Mn2CoO6 (space group P-31m) | r2SCAN+D3(BJ) | lattice parameter a 4.900 Å | crystal density 4.707 g cm⁻³ | mean nearest-neighbour distance 1.880 Å | average layer spacing d_avg 4.492 Å
Mg3Ni2Ga (space group Fd-3m, No. 227), Zn_Ga, 1-in-4 replacement | DFT (r2SCAN) | lattice parameter a 11.41 Å | mean dopant–neighbour distance over the 6 closest atoms 2.473 Å | change in cell volume per atom -0.075 %
sodium hexatitanate (Na2Ti6O13) (space group P-1, No. 2), Ta_Ti (site 2 of 3), 1-in-12 replacement | DFT (r2SCAN) | lattice parameter a 3.736 Å | cell parameter along the b axis 7.802 Å | lattice parameter c 9.267 Å | mean dopant–neighbour distance over the 6 closest atoms 2.005 Å | change in cell volume per atom 1.286 %
ordered La3In0.75Ga0.25 (space group P4/mmm, No. 123) | DFT (r2SCAN) | lattice parameter a 5.036 Å | lattice parameter c 20.19 Å
Ga7AsSb6 (space group Imm2, No. 44), Sn_Sb (site 3 of 3), 1-in-12 replacement | DFT (r2SCAN) | lattice parameter a 4.290 Å | cell parameter along the b axis 30.11 Å | lattice parameter c 6.045 Å | mean dopant–neighbour distance over the 4 closest atoms 2.604 Å | change in cell volume per atom -0.033 %
Hf2TiS2Se4, 2D form | DFT (r2SCAN) | lattice parameter a 3.669 Å | cell parameter along the b axis 19.07 Å | height difference Δz between the highest and lowest atoms 3.118 Å
Fe4Co4PtNi (space group P4mm), Mn substituting for Fe (site 1 of 4), 1 in 16 | DFT (r2SCAN) | lattice parameter a 2.847 Å | lattice parameter c 14.52 Å | mean dopant–neighbour distance over the 8 closest atoms 2.484 Å | change in cell volume per atom 0.236 %
rock-salt niobium monocarbide | DFT (r2SCAN) | lattice parameter a 4.482 Å [experiment: a = 4.469 Å (NaCl type, 293 K)]
CaNb3O6 (space group Immm, No. 71), Nb-site vanadium (6-fold site), 1-in-12 replacement | DFT (r2SCAN) | lattice parameter a 6.670 Å | cell parameter along the b axis 7.089 Å | lattice parameter c 10.24 Å | mean dopant–neighbour distance over the 6 closest atoms 2.104 Å | change in cell volume per atom -0.402 %
ordered Ga0.375Al0.625P (space group Amm2, No. 38), Zn_Ga (site 2 of 2), 1-in-6 replacement | DFT (r2SCAN) | lattice parameter a 3.849 Å | cell parameter along the b axis 7.720 Å | lattice parameter c 22.00 Å | mean dopant–neighbour distance over the 4 closest atoms 2.367 Å | change in cell volume per atom -0.125 %
V4Cr3Ga (space group P4/mmm, No. 123) | DFT (r2SCAN) | lattice parameter a 4.145 Å | lattice parameter c 5.859 Å
Ga2Al2BAs5 (space group Cm, No. 8) | DFT (r2SCAN) | lattice parameter a 12.87 Å | cell parameter along the b axis 3.874 Å | lattice parameter c 9.539 Å